Simulation summary

Task: estimate the harmonic transition-state theory on r²SCAN+rVV10//rev-vdW-DF2 result for conversion of surface-bound cyclo[C(CHCH2)CHCHCHCHCH] to cyclo[C(CHCH)CHCHCHCHCH] by O adatoms, with OH* as co-product, on Mo(110) (remark: the same calculation in rev-vdW-DF2 missed its lab check on barriers).
Answer: common logarithm of the rate constant of the forward reaction in s⁻¹ per site, at 200 °C and unit coverages -1.1, common logarithm of the rate constant of the forward reaction in s⁻¹ per site, at 300 °C and unit coverages 1.4, common logarithm of the rate constant of the forward reaction in s⁻¹ per site, at 400 °C and unit coverages 3.1 and lg(k_rev/s⁻¹) at 300 °C, site-normalised, unit coverages 8.3

Task: estimate the harmonic transition-state theory on rev-vdW-DF2 result for the reaction CH3C(C)C(CH3)CO* → CH2C(C)C(CH3)CO* + H* on Ru(10-15) (remark: this method missed its lab check on barriers).
Answer: log10 of the forward rate constant in s⁻¹ at 200 °C 12.4, log10 of the forward rate constant in s⁻¹ at 300 °C 12.4, log10 of the forward rate constant in s⁻¹ at 400 °C 12.4 and lg(k_rev/s⁻¹) at 300 °C, site-normalised, unit coverages 7.0

Task: estimate the harmonic transition-state theory on rev-vdW-DF2 result for the reaction IrF2* + H* → IrF* + HF* on Ir(111) (remark: this method missed its lab check on barriers).
Answer: common logarithm of the rate constant of the forward reaction in s⁻¹ per site, at 200 °C and unit coverages 9.6, common logarithm of the rate constant of the forward reaction in s⁻¹ per site, at 300 °C and unit coverages 10.0, common logarithm of the rate constant of the forward reaction in s⁻¹ per site, at 400 °C and unit coverages 10.3 and lg(k_rev/s⁻¹) at 300 °C, site-normalised, unit coverages 6.9

Task: estimate the harmonic transition-state theory on r²SCAN+rVV10//rev-vdW-DF2 result for CCCH2CH(O)O* + O* → CCCHCH(O)O* + OH* on W(110) (remark: the same calculation in rev-vdW-DF2 missed its lab check on barriers).
Answer: common logarithm of the rate constant of the forward reaction in s⁻¹ per site, at 200 °C and unit coverages -8.7, common logarithm of the rate constant of the forward reaction in s⁻¹ per site, at 300 °C and unit coverages -4.9, common logarithm of the rate constant of the forward reaction in s⁻¹ per site, at 400 °C and unit coverages -2.2 and lg(k_rev/s⁻¹) at 300 °C, site-normalised, unit coverages 7.0